A Ga atom (bonded to 3 Cl, and to O of the surface) of intact adsorbed GaCl3 on α-quartz SiO2(0001) with 9.7 geminal silanols per nm² (coverage 0.70 per nm²) was studied in r2SCAN on r2SCAN+rVV10 geometries, where its atoms-in-molecules (AIM) charge on Ga in the ground state equals 1.66 e, its Bader charge on Ga in the core-hole state, including the charge of the hole equals 1.98 e and its change in adsorbate Bader electron population from the ground state to the core-hole state (overestimates electron transfer) equals 0.13.

Within r2SCAN meta-GGA, Ga on As's site next to Si on As's site in zinc-blende GaAs (F-43m) (charge -1) is found to have a Bader charge on a single Ga atom at 4.2 Å from the defect centre of 0.51 e, an average net Bader charge of 2 arsenic atoms at a distance of 5.2 Å from the defect centre of -0.66 e, an average net Bader charge of 2 arsenic atoms at a distance of 5.3 Å from the defect centre of -0.67 e and a Bader charge on a single As atom at 5.9 Å from the defect centre of -0.65 e.

B on Ga's site next to interstitial Be in wurtzite GaN (P63mc) (charge +2) was studied in r2SCAN meta-GGA, where its Bader charge on a single Ga atom at 3.2 Å from the defect centre equals 1.60 e, its Bader charge on a single Ga atom at 3.5 Å from the defect centre equals 1.63 e, its average net Bader charge of 2 gallium atoms at a distance of 3.6 Å from the defect centre equals 1.62 e and its Bader charge on a single N atom at 3.9 Å from the defect centre equals -1.61 e.

Al on Ga's site next to Zn on Ga's site in β-Ga2O3 (C2/m) (charge -1, on the Ga site with 6 O at 1.94 to 2.07 Å) was studied in r2SCAN meta-GGA, where its Bader charge on a single Ga atom at 2.7 Å from the defect centre equals 2.00 e, its Bader charge on a single O atom at 3.2 Å from the defect centre equals -1.39 e, its Bader charge on a single O atom at 3.3 Å from the defect centre equals -1.38 e, its Bader charge on a single O atom at 3.4 Å from the defect centre equals -1.30 e, its Bader charge on a single O atom at 3.5 Å from the defect centre equals -1.30 e and its Bader charge on a single Ga atom at 4.1 Å from the defect centre equals 2.00 e.